| Crystal | Symmetry | Case | Method | Remark | Result | experiment |
|---|---|---|---|---|---|---|
| elementary step WOBr2* + * → WOBr* + Br* on W(110) | - | - | r²SCAN+rVV10//rev-vdW-DF2 | the same calculation in rev-vdW-DF2 missed its lab check; an earlier saddle may be higher; the top lies below the separated reactants or products | activation energy (Ea) relative to the adsorbed reactant state -0.06 eV | - |
| formation of the neutral complex [Cu(C2O4)(H2O)4] from [Cu(H2O)6]²⁺ and C2O4²⁻ with release of 2 H2O in aqueous solution | - | ligand, in any protonation state: oxalate | r²SCAN-D4/SMD//B3LYP-D4 with 12 explicit outer waters | the same calculation in ωB97M-V/SMD missed its lab check; the method's mean absolute error on like measurements is 1.9 log units | log10 of the complex formation constant at 25 °C 11.5 | - |
| gas-phase ion-pair formation e⁻ + GaBr3(OMe2) → GaBr3⁻ + Me2O⁺ + e⁻ | - | - | PBE0-D3(BJ)//ωB97X-D3(BJ) | not checked against measurements | 0 K thermochemical limit for the reaction 8.45 eV | - |
| Cl loss from SiH2Cl* to give SiH2* and Cl* on the Si-terminated (210) facet of HfSi (axis convention b < c < a) | - | - | harmonic transition-state theory on RPBE//rev-vdW-DF2 | - | log10 of the forward rate constant in s⁻¹ at 200 °C 12.5; log10 of the forward rate constant in s⁻¹ at 300 °C 12.6; log10 of the forward rate constant in s⁻¹ at 400 °C 12.6; 300 °C reverse rate constant per site at unit coverages, log10(k/s⁻¹) 8.0 | - |
| MoH((CH3)3CN)2Cl adsorbed on Mo(110) | - | - | r²SCAN+rVV10//rev-vdW-DF2 | the same calculation in rev-vdW-DF2 missed its lab check; a ligand is bound by another atom than usual | E_f [Mo(s)/CH4(g)/NH3(g)/HCl(g)/H2(g) references] 0.97 eV | - |
| isolated neutral Nb–Xe atom pair | - | lowest electronic state found, spin-unrestricted | scalar-relativistic r²SCAN | - | ⟨S**2⟩ at r = 0.8 Å 0.76; ⟨S**2⟩ at r = 0.9 Å 3.76; ⟨S**2⟩ at r = 1 Å 3.76; ⟨S**2⟩ at r = 1.1 Å 3.76; ⟨S**2⟩ at r = 1.2 Å 0.77; ⟨S**2⟩ at r = 1.3 Å 3.76 | - |
| cubic AsIn | #216 | substitutional boron on the arsenic site, charge -2, no free-carrier scattering, 1e20 defects/cm³ | r²SCAN + T-matrix and Boltzmann transport | this method missed its lab check on dopants that give free carriers; the defect's scattering is probably a little low; the host's gap nearly or wholly closes in this functional | lattice thermal conductivity at 300 K with defect scattering from force-constant changes only 18.8 W/m-K | - |
| dried amorphous SiO2 surface with strained, exposed Si and a free OH density of 1.4 nm⁻² | - | surface Si atom (bonded to 4 O, and to O of the adsorbate; 1.5 Å below the adsorbate-free surface's top heavy atom) beside intact adsorbed iPrOH, coverage 0.69 per nm² | r²SCAN on r²SCAN+rVV10 geometries | one small patch, and a learned potential made the glass; the surface is metastable, as it has a lower form; at best metastable, as a reacted form is lower | Bader effective charge of silicon in the ground state 3.23 e; Si Bader charge (core-hole state, incl. hole charge) 3.37 e | - |
| surface step AlH2(N(CH3)3)* → AlH2* + N(CH3)3* on the Al/Rh-terminated RhAl(110) surface | - | - | harmonic transition-state theory on RPBE//rev-vdW-DF2 | - | log10 of the forward rate constant in s⁻¹ at 200 °C 7.1; log10 of the forward rate constant in s⁻¹ at 300 °C 8.3; log10 of the forward rate constant in s⁻¹ at 400 °C 9.1; 300 °C reverse rate constant per site at unit coverages, log10(k/s⁻¹) 11.3 | - |
| Pt3Ti | #221 | glide on (111) with slip vector 1/2[1-10], between atomic planes 2.26 Å apart | DFT (r2SCAN) | not checked against measurements | unstable stacking energy, atoms relaxed only perpendicular to the fault plane 774 mJ/m²; position of the unstable stacking fault as a fraction of the slip vector (normal relaxation only) 0.54; theoretical shear strength from the maximum slope of the γ-surface slip path, with relaxation only perpendicular to the slip plane 10.27 GPa; γ-surface energy at the full slip vector, atoms relaxed only perpendicular to the slip plane 370 mJ/m² | - |
| Co | #225 | carbon hopping between interstitial positions, ferromagnetic | RPBE | this method missed its lab check on diffusivities | migration barrier for 3D diffusion without ZPE correction 1.79 eV; ZPE-corrected migration barrier for 3D diffusion 1.75 eV | - |
| h-BN-like Al0.67Sc0.33N with 6.25% Ge and 2.08% compensating vacancies on the cation sublattice, constrained to be planar | - | stress-free, one quasi-random Al28Sc16Ge3N48 cell | r²SCAN+rVV10 | - | mean net Bader charge of Al 2.51 e; mean net Bader charge of Sc 1.88 e; mean net Bader charge of Ge 2.06 e; mean net Bader charge of N -2.22 e | - |
| Mo-doped Σ5 (310)[001] symmetric tilt grain boundary in fcc Cu | - | substituting for Cu, 4.95 solute atoms per nm² | DFT (r2SCAN) | - | closest Mo-Cu approach 2.63 Å; net atomic charge of the Mo solute from Bader analysis 0.71 e; normal expansion relative to the clean grain boundary 0.13 Å | - |
| Ir | #225 | in shear on (001) along [100], other stresses relaxed | DFT (PBEsol) | not checked against measurements; in r2SCAN an instability sets in before the peak | γ_eng at τ_peak 14 % | - |
| Si(001)-(2×1) slab with the remaining surface sites passivated by hydrogen | - | band of the symmetric Ge-H stretch of GeH3 bonded to Ge (one mode per cell) at the reacting site after the step Ge2H6(g) → GeH3* + GeH3* (at neighbouring atoms of two dimers in one row (bare Si and bare Ge)), 2.4 nm² cell | r²SCAN+rVV10 | the product may have lower forms | mean internuclear distance r of the bonds taking part in the stretch 1.529 Å; Cartesian spring constant between the bonded atoms along the internuclear axis 15.7 eV/Å² | - |
| SiH3SiH2SiH2 adsorbed on (112)-oriented, Si-terminated tetragonal MoSi2 after predeposition of 16.9 Si atoms per nm² | - | 1.24 nm² cell | rev-vdW-DF2 | the surface itself rearranges; the layer rearranges into a lower form than its reference; the layer has a lower arrangement that the search missed | nearest-neighbor distance from adsorbate Si to surface Si 2.36 Å; maximum Si-H bond length within the adsorbate 1.50 Å; length of the longest Si-Si bond within the adsorbed species 2.36 Å | - |
| the reaction cyclo[CH2CH2CHCHCH]* → CpH* + H* on Ni(111) | - | - | harmonic transition-state theory on RPBE//rev-vdW-DF2 | - | log10 of the forward rate constant in s⁻¹ at 200 °C 8.5; log10 of the forward rate constant in s⁻¹ at 300 °C 9.2; log10 of the forward rate constant in s⁻¹ at 400 °C 9.8; 300 °C reverse rate constant per site at unit coverages, log10(k/s⁻¹) 7.8 | - |
| fourth transition state in the aqueous cleavage of the Si-N bond of Si(NH2)2(OH)-NHSiH3 (a cluster model of silicon nitride) by water (helped by H3PO4) | - | 3 further explicit waters, etchant at 1 mol/L, associative path; at this point: H transfer | B3LYP-D4/C-PCM | - | r(Si–N_leaving) 1.819 Å; magnitude of the imaginary frequency ν‡ 688 cm-1 | - |
| amorphous mixed oxide of indium, gallium and zinc in the atomic proportions 1:1:2 | - | O atom (bonded to 1 In, 1 Ga and 2 Zn; 3.10 Å from the defect) at an O vacancy holding one H (charge -1; as H on metal; the missing O was bonded to 1 Ga and 2 Zn; nearest metals Zn at 1.6 Å, Zn at 1.9 Å, Ga at 2.0 Å, Zn at 2.9 Å and Ga at 3.3 Å) | DFT (r2SCAN) | not checked against measurements; a learned potential made the glass; it may ionize in a larger cell; metals trap two of the electrons, and in HSE06 such forms are almost never as stable as charge +1; without the cell's charged background, about 0.2 eV higher per unit of positive charge; with the core hole its sign may differ | O 1s BE shift (initial state only) vs. mean O BE of the defect-free film 0.09 eV; initial-state oxygen 1s core-electron binding energy minus that of the same atom without the defect 0.13 eV | - |
| hydrogenated amorphous SiCN with 39 atomic percent hydrogen (simulated as Si36N22C28H54) | - | reaction Si-CH3 + H2O → Si-OH + CH4 of one molecule with one Si-CH3 bond, at one 1.87 Å bond picked as typical, with the attacked Si bonded to 1 H and 3 C, and the leaving C to 3 H and 1 Si at angles of 105°, 113° and 114° to the bond | PBE0-D3(BJ) on r²SCAN+rVV10 geometries | the same calculation in r2SCAN+rVV10 missed its lab check on reaction energies; the glass is a bond-switching model | E(reacted glass) + E(gas-phase by-product) − E(pristine glass) − E(gas-phase reactant) -1.13 eV | - |
| isolated neutral O–Mo atom pair | - | lowest electronic state found, relative to the separate atoms | scalar-relativistic Hartree-Fock | not checked against measurements | interatomic potential energy U(r) at r = 1 Å 38.03 eV; interatomic potential energy U(r) at r = 1.1 Å 21.18 eV; interatomic potential energy U(r) at r = 1.2 Å 11.32 eV; interatomic potential energy U(r) at r = 1.3 Å 5.542 eV; interatomic potential energy U(r) at r = 1.4 Å 2.034 eV; interatomic potential energy U(r) at r = 1.5 Å 0.092 eV | - |
| amorphous InGaZnO4 | - | Ga atom (neighbours O at 1.88, 1.89, 2.08 and 2.22 Å; H at 1.54 Å; nearest metal Zn at 2.90 Å; 1.54 Å from the defect) at interstitial H (charge -1; as H on metal; nearest metals Ga at 1.5 Å, Zn at 2.3 Å, Ga at 2.5 Å, Ga at 2.9 Å and Zn at 3.0 Å) | LAK on r²SCAN geometries | such values missed their lab check; a learned potential made the glass; the structure isn't a minimum in HSE06; usually not the lowest form at this charge | quadrupole interaction constant C_Q of the ⁷¹Ga nucleus -37.0 MHz; asymmetry parameter η of the electric field gradient tensor 0.41 | - |
| a single Cu adatom on Ru(0001) with Ta in a quarter of its top layer | - | - | DFT (PBEsol) | the same calculation in r2SCAN+rVV10 missed its lab check on metal adatoms; the added element's arrangement is assumed | adatom adsorption energy E_ads (gas-phase atom as zero, negative if bound) -3.862 eV | - |
| HfO2 | Pca21 | interstitial Ti, in the lowest form on its migration path | DFT (r2SCAN) | depends on the cell's size; the supercell may bias an open shell's anisotropy; not checked against measurements | minimum eigenvalue of the elastic dipole tensor P(q = +2), electron chemical potential at the VBM (positive for a defect that expands the host) 19.6 eV; middle of the three eigenvalues of the elastic dipole P, charge state q = +2, Fermi level pinned at the VBM, P > 0 for expansion 20.7 eV; highest principal component of the elastic dipole tensor, P_max (charge state +2, Fermi level at the valence band maximum, positive for expansion of the host) 32.9 eV | - |
| ZB AsGa | - | substitutional silicon on the gallium site | DD-RSH-CAM + a hydrogenic model with r²SCAN's band mass | spin-orbit coupling matters here, and is left out; not converged with the cell's size; this method missed its lab check | charge-state transition level (0/+1) referenced to the VBM 1.57 eV; charge-state transition level (0/+1) under the CBM 0.00 eV | AsGa (F-43m): defect level below the conduction band = 5 meV (for Si, shallow donor, Si on Ga site), defect level below the conduction band = 5.84 meV (for Si, shallow donor) |
| isolated neutral Mn–Y atom pair | - | lowest electronic state found | scalar-relativistic r²SCAN | - | highest occupied one-electron energy level at an internuclear separation of 0.25 Å -4.53 eV; highest occupied one-electron energy level at an internuclear separation of 0.3 Å -5.00 eV; highest occupied one-electron energy level at an internuclear separation of 0.35 Å -5.08 eV; highest occupied one-electron energy level at an internuclear separation of 0.4 Å -4.72 eV; highest occupied one-electron energy level at an internuclear separation of 0.45 Å -4.54 eV; highest occupied one-electron energy level at an internuclear separation of 0.5 Å -2.92 eV | - |
| VO(OH) + OH dissociation channel of the isolated VO(OH)2 molecule | - | - | CCSD(T)//ωB97X-D3(BJ) | not checked against measurements; some of this molecule's thresholds have a large triples correction | dissociation energy at 0 K 4.99 eV | - |
| C54 Si2Ti | #70 | migration of the P_Si–V_Si pair, path: the lowest for long-range travel along one line | DFT (PBEsol) | a rival form or path lies close; not checked against measurements | migration energy Em at ΔV/V0 = -1.5% (hydrostatic) 0.901 eV; migration energy Em at ΔV/V0 = +1.5% (hydrostatic) 0.856 eV; hopping barrier for (001) biaxial strain of -2% 0.927 eV; hopping barrier for (001) biaxial strain of +2% 0.829 eV; Em under [100] uniaxial stress at -1% strain 0.915 eV; Em under [100] uniaxial stress at +1% strain 0.844 eV | - |
| β-Si3N4(0001) (F: 6.0 nm⁻², NH: 6.0 nm⁻²) | - | etch step (*N)2(*NH)SiF + HF(g) + HF(g) → (*N)2SiF2···*NH2 + HF(g) (HF adding across the Si-N back bond (to *NH), with a second HF as the proton's relay), 1.50 nm² cell | HSE06-D3(BJ)//r²SCAN+rVV10 with a ωB97M-V cluster correction | not checked against measurements | total adsorption energy of the two co-adsorbed reactants (negative for exothermic adsorption) -0.65 eV; energy of reaction for infinitely separated reactants and products 0.28 eV; ΔE (separated reactants → adsorbed products) -0.05 eV; desorption energy E_des of the volatile product 0.34 eV | - |
| gas-phase dissociative electron attachment e⁻ + SiH(NMe2)3 → SiH(NMe2)2⁻ + NMe2 | - | - | B2GP-PLYP-D3(BJ)//ωB97X-D3(BJ) | not checked against measurements | 0 K thermochemical limit for the reaction 3.19 eV | - |
| HfO4Si | #141 | hafnium monovacancy, charge +1, spin 1/2, about C1 symmetry, nucleus: O with 1 Si at 1.63 Å and 2 Hf at 2.12 to 2.33 Å, 2.68 Å from the atom with the most spin | hybrid DFT (HSE06) | the state is in doubt | ¹⁷O A-tensor eigenvalue of smallest magnitude -1.66 MHz; oxygen-17 hyperfine interaction tensor eigenvalue with the middle absolute value -1.81 MHz; largest-magnitude principal value of the ¹⁷O hyperfine tensor -24.4 MHz; core-polarization contribution to the ¹⁷O isotropic hyperfine coupling constant 6.04 MHz | - |
| gas-phase dissociation GaCpMe → GaMe + Cp | - | - | r²SCAN-D4//ωB97X-D3(BJ) | not checked against measurements | dissociation energy at 0 K 1.36 eV | - |